Within RPBE, beta-FeSi2 is found to have a calculated band-gap energy of 0.7 eV. Measurements on it find a band gap of 0.85 eV (orthorhombic β, 298 K, direct).
Within r2SCAN, Dy-211 (BaCuDy2O5) (remark: 4f moments left out) is found to have a spin moment per Cu atom of 0.63 Bohr magnetons.